We ran RPBE on CoPtO2 (platinum cobaltate) (#166) (remark: not checked against measurements) and found that its electron-phonon coupling strength λ is 0.0667, its λtr along the a axis is 0.0742, its λtr,c is 0.0619 and its logarithmically averaged phonon energy ħω_log is 14.8 meV.